amorphous SiO2 with 4.1 OH per nm², MoO2Cl2 adsorbed on a full inhibitor layer of octylphosphonic acid (bound by OctPO3H2 + OH* → PC8H18O3* + H2O; 4.1 per nm²), 1.45 nm² cell, gas at 10 Pa
functional: transition-state theory on r2SCAN+rVV10
remark: not checked against measurements; one patch of a glass that a learned potential made; the slab has a lower form; with estimated vibrations
log10 θ_eq of the intact molecule at 400 °C, neglecting reactions: -9.4

bare TiN(100), reaction MoCl5 → MoCl4* + Cl* at a full inhibitor layer of imidazole (bound by imidazole → C3H3N2* + ½ H2; 3.9 per nm²), 1.78 nm² cell
functional: r2SCAN+rVV10
remark: not checked against measurements; from a constrained structure, not a true saddle
saddle-point energy relative to the isolated reactants: -2.00 eV
change in transition-state energy on inhibition, inhibited minus uninhibited, most favourable site on each surface: 3.63 eV

amorphous HfO2 with 6.7 OH/nm², reaction O-H* + ZrCl4 → O-ZrCl3* + HCl at a full inhibitor layer of (dimethylamino)trimethylsilane (bound by SiMe3(NMe2) + H* → SiC3H9* + C2H7N; 2.5 per nm²), cell footprint 1.19 nm², gas pressure set to 10 Pa
functional: transition-state theory on rev-vdW-DF2//r2SCAN+rVV10
remark: not checked against measurements; one patch of a glass that a learned potential made; with estimated vibrations
common logarithm of the net per-site reaction rate in s⁻¹ at 150 °C, competition from other reactions ignored: -2.1
common logarithm of the net per-site reaction rate in s⁻¹ at 250 °C, competition from other reactions ignored: -2.1
common logarithm of the net per-site reaction rate in s⁻¹ at 350 °C, competition from other reactions ignored: -2.0

W(110)-(2×1)-O (0.5 ML, threefold hollow sites), reaction Mo(CO)6 → Mo(CO)5* + CO*, 1.13 nm² of surface per supercell
functional: optB88-vdW//r2SCAN+rVV10
remark: r2SCAN+rVV10 missed its lab check on barriers
saddle-point energy relative to the isolated reactants: -0.45 eV